Simulation summary

Calculations on AuAsS (space group Pca21) (biaxially strained by +3% in the (001) plane) with HSE06+D3 yield a longest As–neighbour distance in the first coordination sphere of 2.488 Å and a strain perpendicular to the (001) plane of -0.862 %.